First-principles data

The band of the O-H stretch of weakly hydrogen-bonded OH bonded to Si (the lower in wavenumber of 2 such; 2 modes per cell) at the reacting site before the step O-H* + Mo(NtBu)2(NMe2)2 → O-Mo(NtBu)2(NMe2)* + HNMe2 on (101) surface of α-cristobalite SiO2 with 4.9 Q³ silanols/nm² (1.6 nm² cell) was studied in GGA-PBEsol (remark: not checked against measurements; rough, from few k-points), where its infrared intensity (per cell, summed over both in-plane directions) equals 1100 km/mol.